First-principles data

Formula  Symmetry  Functional  Result
Sn3ZrSSe7  P3m1  DFT-LDA  heat of formation -0.62 eV per atom
B2 cobalt aluminide  Pm-3m  M06-SX  atomic volume 11.0 Å³/atom